First-principles data

[PBEsol] SiGe (P-3m1), +1.5% biaxial strain in the (0001) plane, other dimensions held: ΔE vs. the undeformed cell = 5.871 meV atom⁻¹, average in-plane stress (tensile positive) = 2.886 GPa
[r2SCAN+rVV10] mercury(II) cyanamide (P21/c), +2.4% strain along [001], no Poisson relaxation: ΔE vs. the undeformed cell = 0.961 meV atom⁻¹, longitudinal stress in uniaxial tension (+) or compression (−) = 0.822 GPa
[vdW-DF-C09] SrMg2H6 (P-31m), (11-20) in-plane biaxial strain of -2.25%, no out-of-plane cell relaxation: ΔE vs. the undeformed cell = 3.915 meV atom⁻¹, average in-plane stress (tensile positive) = -2.251 GPa
[PBEsol] ordered MgS0.25Se0.75 (Pm-3m), +1.6% strain along [110], no Poisson relaxation: ΔE vs. the undeformed cell = 1.905 meV atom⁻¹, longitudinal stress in uniaxial tension (+) or compression (−) = 1.972 GPa
[PBEsol] C40 molybdenum disilicide, (10-10) in-plane biaxial strain of +2.4%, no out-of-plane cell relaxation: ΔE vs. the undeformed cell = 25.26 meV atom⁻¹, average in-plane stress (tensile positive) = 12.03 GPa
[PBEsol] BeZn2STe2 (P63mc), biaxially strained by -1.5% in the (11-20) plane: ΔE vs. the undeformed cell = 3.964 meV atom⁻¹, average in-plane stress (tensile positive) = -1.844 GPa
[LDA] tetragonal perovskite potassium niobate, uniaxial strain ε = -4.5% along [001]: ΔE vs. the undeformed cell = 26.92 meV atom⁻¹, longitudinal stress in uniaxial tension (+) or compression (−) = -18.64 GPa
[PET-MAD-S 1.6 (machine-learned potential)] gallium niobate (C2/m), biaxially strained by +0.75% in the (001) plane: ΔE vs. the undeformed cell = 1.437 meV atom⁻¹, average in-plane stress (tensile positive) = 2.453 GPa
[PBEsol+D3(BJ)] InGaAlAs3 (P3m1), +1.5% uniaxial strain along [0001]: ΔE vs. the undeformed cell = 1.921 meV atom⁻¹, longitudinal stress in uniaxial tension (+) or compression (−) = 1.775 GPa
[HSE06] AsTe2 (C2/m), +3% shear strain between [001] and [010] (remark: doubtful: this method may have relaxed the cell to another structure than the given one): ΔE vs. the undeformed cell = -0.636 meV atom⁻¹, stress in shear = 0.078 GPa
[PBEsol] silica (C2), biaxially strained by -2.4% in the (010) plane: ΔE vs. the undeformed cell = 4.307 meV atom⁻¹, average in-plane stress (tensile positive) = -1.771 GPa
[PET-OMAD-S (machine-learned potential)] α-Ti (P63/mmc), +5.4% shear strain between [0001] and [11-20]: ΔE vs. the undeformed cell = 5.056 meV atom⁻¹, stress in shear = 1.742 GPa
[TM] Mg3MoP4 (Pmn21), +1% strain along [100], no Poisson relaxation: ΔE vs. the undeformed cell = 0.529 meV atom⁻¹, longitudinal stress in uniaxial tension (+) or compression (−) = 0.797 GPa
[MACE-MPA-0 (machine-learned potential)] Al3B2P3As2 (R3m), +1.5% biaxial strain in the (0001) plane: ΔE vs. the undeformed cell = 4.835 meV atom⁻¹, average in-plane stress (tensile positive) = 2.808 GPa
[optB88-vdW] MgZn4SSe4 (I-4m2), -2% uniaxial strain along [001]: ΔE vs. the undeformed cell = 1.272 meV atom⁻¹, longitudinal stress in uniaxial tension (+) or compression (−) = -0.833 GPa
[PBEsol+D3] ordered AlP0.5As0.5 (P-4m2), biaxially strained by -3% in the (110) plane: ΔE vs. the undeformed cell = 14.85 meV atom⁻¹, average in-plane stress (tensile positive) = -3.810 GPa